First-principles data

In2TiO5 in Pnma, orthorhombic, (203) surface / r²SCAN / surface energy 1.18 J/m²
Cu3Au-type Pd3Sn, (111) surface / r²SCAN / surface energy 1.28 J/m²
Ba2MgAsP in Cmc2_1, orthorhombic, (021) surface / r²SCAN+rVV10 (remark: may be polar) / surface energy 0.78 J/m²
ThSn2O6 in C2/m, monoclinic, (20-1) surface / r²SCAN / surface energy 1.06 J/m²
MgRhIn in P-62m, hexagonal, (0001) surface / r²SCAN / surface energy 1.18 J/m²
MgZn4Se5 in P3m1, trigonal, (10-10) surface / r²SCAN / surface energy 0.40 J/m²
LuScH2O2 in P-4m2, tetragonal, (100) surface / r²SCAN / surface energy 1.01 J/m²
AgHg3 in P-6m2, hexagonal, (10-11) surface / DFT-LDA / surface energy 0.47 J/m²
Ba2GaPSe2 in Pnma, orthorhombic, (011) surface / r²SCAN / surface energy 0.52 J/m²
Mg4Se3S in R3m, rhombohedral, (11-20) surface / r²SCAN+rVV10 / surface energy 0.65 J/m²
Ni2Ge3O8 in C2/m, monoclinic, (100) surface / r²SCAN+U / surface energy 0.69 J/m²
Li2SiN4S in I-4, tetragonal, (110) surface / r²SCAN / surface energy 1.93 J/m²
K2MnV2O7 in C2/c, monoclinic, (111) surface / r²SCAN+rVV10 / surface energy 0.56 J/m²
Ag2SnTeSe2 in Cmc2_1, orthorhombic, (110) surface / r²SCAN+rVV10 / surface energy 0.38 J/m²
In4BiTe2 in I4_1/amd, tetragonal, (112) surface / r²SCAN+rVV10 / surface energy 0.35 J/m²
BeB2CN4 in Pmn2_1, orthorhombic, (110) surface / r²SCAN / surface energy 1.98 J/m²